Calculated properties

CCSD(T)//ωB97X-D3(BJ) run on reaction PtO(OH)2(g) + e⁻ → PtO(OH)(g) + OH⁺(g) + 2e⁻ (remark: not checked against measurements; some of this molecule's thresholds have a large triples correction; spin-contaminated) finished: E_th (thermochemical, 0 K) = 15.19 eV
HISS run on complex of one oxygen vacancy and 2 hydrogen atoms near the a-HfO2/a-InGaZn4O7 interface, 0.9 Å deep in a-InGaZn4O7, measured from interface 2 (remark: one site in one model; a nearby site is lower; a lower state of another sort isn't counted; a lower structure may be missing; the passivant doesn't stay bonded at the defect; not checked against measurements) finished: binding energy of 2 H relative to free atoms (positive = bound), with the Fermi level at the valence band maximum of amorphous InGaZn4O7 = 11.57 eV, total energy gain from adding 2 free H atoms, with the Fermi level in the middle of the gap of amorphous InGaZn4O7 = 8.18 eV
r2SCAN+rVV10 run on (2×1)-reconstructed Si0.5Ge0.5(100) surface with each dimer atom terminated by one hydrogen atom, etch step (*Si)Ge(OH)3 + H2O(g) → *SiH + Ge(OH)4(g) (H2O breaking the last Ge-Si back bond; once the site has reacted with 2 H2O), reacting Ge initially has nearest neighbors O at 1.78, 1.79 and 1.80 Å and Si at 2.39 Å and loses its bond to the one at 2.39 Å, 1.22 nm² cell (remark: one random arrangement of the alloy) finished: ZPE correction to the reactant adsorption energy = 0.09 eV
HSE run on InGaZnO4 (indium gallium zinc oxide) in P2/m, defect pair of a Zn-on-Ga antisite defect and H at an interstitial site, Ga and Zn ordered in rows, charge +1, spin 1/2, about C1 symmetry, nucleus: In with 6 O at 2.15 to 2.24 Å, 4.66 Å from the atom with the most spin finished: quadrupolar coupling constant C_Q of ¹¹⁵In = 187 MHz, EFG asymmetry (V_xx − V_yy)/V_zz = 0.56, Voronoi atomic spin population ρ = -0.001 electrons, N_s↑ − N_s↓ in the atom's PAW sphere = -0.001 electrons, d-projected spin magnetization within the atom's PAW sphere = 0.001 electrons
optB88-vdW//r2SCAN+rVV10 run on amorphous Al2O3 with 7.2 OH per nm², reaction O-[C3H9Si]* + GaCl3 → O-GaCl2* + [C3H9Si]Cl at a full inhibitor layer of (dimethylamino)trimethylsilane (bound by SiMe3(NMe2) + H* → SiC3H9* + C2H7N; 2.7 per nm²), 1.11 nm² cell (remark: not checked against measurements; one patch of a glass that a learned potential made; the slab has a lower form) finished: energy of the transition state with respect to the separated reactants = 0.21 eV, barrier height measured from the adsorbed state = 1.48 eV, reaction energy to the adsorbed products, relative to the separated reactants = -0.13 eV, reaction energy between isolated reactants and isolated products = 0.29 eV
binary-encounter-Bethe (BEB) theory on Hartree-Fock orbitals with an ωB97M-V threshold run on gaseous HfF3(NH2), name: amidotrifluorohafnium (remark: not checked against measurements; Hartree-Fock's electronic state may differ from DFT's) finished: total electron impact ionisation cross-section at 12 eV = 0.141 Å², total electron impact ionisation cross-section at 15 eV = 0.444 Å², total electron impact ionisation cross-section at 20 eV = 1.50 Å², total electron impact ionisation cross-section at 30 eV = 4.09 Å², total electron impact ionisation cross-section at 50 eV = 6.76 Å², total electron impact ionisation cross-section at 70 eV = 7.91 Å²
LC-ωPBE-D3(BJ)/SMD//B3LYP-D4 with no outer waters run on the aqueous conversion of [Al(C3H7NO2)(OH)(H2O)4]²⁺ (octahedral, singlet, ligand bound by 1 carboxyl O, protonated at amine N) to [Al(C3H6NO2)(H2O)4]²⁺ (octahedral, singlet, ligand bound by 1 amine N and 1 carboxyl O), balanced by liquid water; ligand, in any protonation state: L-alaninate (remark: not checked against measurements) finished: change in standard Gibbs free energy at 25 °C = -8.7 kJ/mol
unimolecular rate theory on PBE0-D3(BJ) run on gaseous Hf(CH3)2Cp2, 10 Pa in 100 Pa N2 (remark: the same calculation in ωB97M-V missed its lab check on main-group rates; faster routes may be missing) finished: log10 of the total unimolecular decomposition rate constant in s⁻¹ at 100 °C, one-step channels = -11.6, log10 of the total unimolecular decomposition rate constant in s⁻¹ at 200 °C, one-step channels = -6.5, log10 of the total unimolecular decomposition rate constant in s⁻¹ at 300 °C, one-step channels = -3.2, log10 of the total unimolecular decomposition rate constant in s⁻¹ at 400 °C, one-step channels = -0.9, decomposition temperature at a total one-step unimolecular rate of 0.01 s⁻¹ = 350 °C
r2SCAN+rVV10 run on methylated amorphous SiO2 with 2.8 Si-CH3/nm² and 1.4 OH/nm² (model of SiOCH), SnCl4 adsorbed, 1.45 nm² periodic slab model (remark: one patch of a glass that a learned potential made; the slab may have a lower form) finished: adsorption-induced change in cell dipole moment, positive with the positive end outward = -0.33 e Å, ZPE correction to E_ads = 0.03 eV, entropy of adsorption in the harmonic approximation at 250 °C and 1 bar = -170 J/(mol K)
r²SCAN run on amorphous CaMgSi2O6 with one added Ni atom, charge state 0, ground-state site in each structural model, averaged over models (remark: not checked against measurements; a learned potential made the glass) finished: solution energy referenced to bulk Ni = 2.16 eV, insertion energy relative to an isolated Ni atom = -2.43 eV
optB88-vdW//r2SCAN+rVV10 run on model Ru native oxide: disordered RuO2 overlayer on Ru(0001), 3.8 OH per nm², reaction Hf(NMe2)4 → C8H23HfN4* + H* (by C-H scission; Hf(NMe2)4 = tetrakis(dimethylamido)hafnium) at a full inhibitor layer of acetic acid (bound by AcOH + OH* → C2H3O2* + H2O; 3.8 per nm²), 1.57 nm² periodic slab model (remark: not checked against measurements; a product has no bond to the surface, and might desorb; its electronic state is in doubt; one patch of a glass that a learned potential made) finished: reaction energy to the adsorbed products, relative to the separated reactants = -1.09 eV
ωB97X-D3(BJ) run on the gas-phase reaction HfCl4 + Si(NH2)(OSiH3)3 → Hf(NHSi(OSiH3)3)Cl3 + HCl, second reactant: a molecular model of an amino group on oxide; surface modeled: silicon oxynitride finished: length of the newly formed H–Cl bond in the second product = 1.28 angstrom, Mayer bond order of the new H-Cl bond in the second product = 0.99
PBE0-D3(BJ)//ωB97X-D3(BJ) run on the gas-phase dissociative ionization e⁻ + InCl3(AsH3) → InCl3⁺ + AsH3 + 2 e⁻ (remark: not checked against measurements) finished: E_th (thermochemical, 0 K) = 11.44 eV
ωB97M-V with measured sublimation enthalpies and rev-vdW-DF2's formation energy of the solid run on reaction WO2Cl2(g) + 10 SiH3Cl(g) → WSi2(s) + 6 SiCl2(g) + 2 SiO(g) + 15 H2(g) (remark: this method missed its lab check) finished: heat of reaction at 298 K (ΔH) = 7.80 eV
scalar-relativistic r2SCAN run on Mn–I pair (neutral atoms, isolated), spin-polarized (unrestricted), lowest state found finished: net number of unpaired spins at a separation of 0.7 Å = 2, net number of unpaired spins at a separation of 0.8 Å = 0.00, net number of unpaired spins at a separation of 0.9 Å = 0.00, net number of unpaired spins at a separation of 1 Å = 2, net number of unpaired spins at a separation of 1.1 Å = 2, net number of unpaired spins at a separation of 1.2 Å = 4
PBEsol ΔSCF on r2SCAN+rVV10 geometries run on hydroxylated monoclinic ZrO2(-111) surface (4.5 bridging OH/nm²), C atom (bonded to 3 H and O) of intact adsorbed MeOH, at a coverage of 0.75/nm² (remark: not checked against measurements; a bond of the surface opens) finished: shift in carbon 1s binding energy from that of C bonded to 3 H and O in methanol vapor = -1.32 eV
HSE06 on r2SCAN+rVV10 geometries run on antiparallel-stacked SnSe2 bilayer in the AbC AcB configuration, at 1 GPa vertical pressure, sites listed from the bottom up, capitals for anions (remark: not checked against measurements) finished: ΔV (electrostatic potential averaged over atomic sites, top layer − bottom layer) = 23.9 mV
HSE06 on r2SCAN geometries run on a-GaZnO (Ga:Zn = 5:1), O atom (bonded to 1 Ga and 2 Zn at 1.80 to 1.97 Å), defect-free, melt-quenched sample 1 (remark: such values missed their lab check; a learned potential made the glass) finished: electric quadrupole coupling constant C_Q of the O-17 nucleus = 4.67 MHz
RPBE on rescaled r2SCAN geometries run on TaN (tantalum nitride) in P-6m2, free-standing (0001) slab, 0.72 nm thick,, 5 atomic layers thick, Ta-terminated top and bottom, top side covered with 6.7 ordered O adatoms per nm², current in the [1-100] direction at 300 K (remark: not checked against measurements; a slightly lower magnetic state may exist) finished: ballistic conductance per unit width G/W = 7.31 G₀/nm, ballistic conductance per unit cross-sectional area = 0.778 ×10¹⁵ S/m², ballistic conductance per unit area relative to bulk = 18.8, ratio of electrical conductivity to that of the bulk for a common constant relaxation time = 16.8
ωB97X-D3(BJ) run on exit-channel complex of the gas-phase HN(CH3)2 + Si(OCH3)(OSiH3)3 → Si(OH)(OSiH3)3 + N(CH3)3 reaction, singlet; second reactant: a molecular model of a methoxy group; surface modeled: silica finished: H–N distance (bond broken in the reaction) = 1.70 angstrom, Mayer bond index of the H-N bond that the reaction cleaves = 0.12, C–O distance (bond broken in the reaction) = 3.54 angstrom, Mayer bond index of the C-O bond that the reaction cleaves = 0.00, H-O internuclear distance for the bond formed in going from reactants to products = 1.01 angstrom, H-O Mayer bond order (bond formed by the reaction) = 0.85
HSE run on GaAs (gallium arsenide), defect pair of a C atom occupying an As lattice site and an As vacancy, lowest-energy configuration for each charge state (remark: the pair may not be bound) finished: (0/-2) charge transition level above the VBM at -1.5% hydrostatic volume change = 1.091 eV, thermodynamic transition level 0/-2 above the valence band edge for -2% biaxial strain on (001), in the most stable defect orientation = 0.866 eV, Fermi level above E_V at which the stable charge state changes between 0 and -2, for the lowest-energy defect orientation at -1% strain under uniaxial stress along [110] = 1.061 eV, Fermi level above E_V at which the stable charge state changes between 0 and -2, for the lowest-energy defect orientation at +1% strain under uniaxial stress along [110] = 1.121 eV
LAK on r2SCAN geometries run on a-InGaZnO (In:Ga:Zn = 3:2:1), Zn atom (bonded to 5 O; 3.95 Å from the defect) at an O vacancy (charge +2; the missing O was bonded to 4 In; nearest metals In at 2.4 Å, In at 2.6 Å, In at 2.6 Å, In at 2.7 Å and Ga at 3.8 Å) (remark: such values missed their lab check; a learned potential made the glass) finished: QCC C_Q for Zn-67 = 19.3 MHz
rev-vdW-DF2 run on dissociation of adsorbed Hacac into adsorbed acac and H on Ru(10-11), Hacac: acetylacetone (enol), acac: acetylacetonate (remark: not checked against measurements) finished: reaction energy with each species adsorbed separately = -0.87 eV
ωB97M-V//ωB97X-D3(BJ) run on gaseous Nb(NH2), name: amidoniobium (remark: not checked against measurements) finished: first vertical ionization energy = 6.47 eV, adiabatic ionization potential = 6.45 eV, vertical electron affinity = 0.55 eV, adiabatic electron affinity EA_ad = 0.58 eV, vertical photodetachment energy of the anion = 0.58 eV
r2SCAN-D4//ωB97X-D3(BJ) run on reaction Mo(O2CH)3(g) + e⁻ → Mo(O2CH)2(g) + O2CH⁻(g) (remark: not checked against measurements) finished: E_th (thermochemical, 0 K) = 0.78 eV
r2SCAN-D4//ωB97X-D3(BJ) run on the gas-phase reaction MoOF4 + Si(NH2)4 → MoO(NH2)F3 + SiF(NH2)3, second reactant: a molecular model of an amino group; surface modeled: silicon nitride (remark: not checked against measurements) finished: enthalpy of reaction at 298 K = -40.2 kJ/mol
HSE run on AlAs (aluminum arsenide), Co atom occupying an Al lattice site, net magnetization 2 μB (q = 0), 3 μB (q = -1) (remark: such values missed their lab check) finished: effective vibrational energy ħΩ of the charge 0 state along the 0/-1 configuration coordinate = 17 meV, reorganization energy in charge state -1, from the optimized geometry of charge state 0 = 0.12 eV, S (q = -1, from the q = 0 geometry) = 5.5, effective vibrational energy ħΩ of the charge -1 state along the 0/-1 configuration coordinate = 20 meV, emission linewidth at 0 K for electron capture by the 0 charge state = 0.14 eV
HSE run on O_i defect in amorphous In-Ga-Zn oxide, cation ratio In:Ga:Zn = 2:1:1, at a site where it rests at charge 0 as a peroxide ion, with O bonded to In at 2.25 Å, In at 2.38 Å, In at 2.43 Å, and O bonded to In at 2.27 Å, Ga at 2.34 Å, In at 2.47 Å (remark: a learned potential made the glass; not checked against measurements, and a related check on crystals missed; the RPA puts such levels lower in energy; one site in one model; includes a lasting rearrangement of the glass) finished: (0/2-) level's depth below the conduction band minimum = 0.76 eV
r²SCAN run on a-InGaZnO (In:Ga:Zn = 1:1:2), Ga atom (bonded to 4 O; 3.53 Å from the defect) at interstitial H (charge -1; as a hydroxyl; nearest metals Zn at 2.6 Å, Zn at 2.6 Å, Ga at 2.6 Å, Ga at 2.6 Å and In at 2.9 Å) (remark: not checked against measurements; a learned potential made the glass; metals trap two of the electrons, and in HSE06 such forms are almost never as stable as charge +1; includes a lasting rearrangement of the glass; without the cell's charged background, about 0.2 eV higher per unit of positive charge; with the core hole its sign may differ) finished: initial-state ΔBE(Ga 1s) vs. the Ga mean in the defect-free film = -0.45 eV, initial-state Ga 1s core-level shift (CLS) from the same atom's binding energy in the pristine structure = -0.15 eV
r2SCAN+rVV10 run on neodymium substituted for lithium at the 180° domain wall on the (11-20) plane of LiNbO3 (space group R3c), Y wall, defect charged +2, at (0.25, 0.25, 0.25) of the rhombohedral cell of the unpolarized parent, 82 Å² of wall for each defect (remark: not checked against measurements; uncorrected for its images' field, which can attract the wall) finished: defect binding energy at the domain wall, where positive values favor binding = 0.094 eV, absolute domain-to-domain energy difference of the defect = 0.000 eV
LAK on r2SCAN geometries run on a-InGaO (In:Ga = 2:1), Ga atom (neighbours O at 1.83, 1.83, 1.85 and 1.89 Å; nearest metal Ga at 3.06 Å; 2.13 Å from the defect) at an O vacancy (charge +2; the missing O was bonded to 3 In and 1 Ga; nearest metals In at 2.1 Å, Ga at 2.1 Å, In at 2.4 Å, In at 2.7 Å and Ga at 3.1 Å) (remark: such values missed their lab check; a learned potential made the glass; the sign means little, as η is near 1) finished: ⁷¹Ga quadrupole coupling C_Q (eQV_zz/h) = -9.1 MHz, electric-field-gradient (EFG) asymmetry η = 0.95
r2SCAN+rVV10 run on rearranged form of amorphous Si3N4 with F and NH, after replacing 1.7 N per nm² by 3 F each, reaction N(surface) + 3/2 F2(g) → 3 F(surface) + 1/2 N2(g), 1.16 nm² cell (remark: not checked against measurements; a rebuilt layer, which a real surface needn't reach; its edge-sharing tetrahedra may be unusually reactive; one patch of a glass that a learned potential made) finished: integral reaction energy at this coverage, averaged from zero coverage = -11.82 eV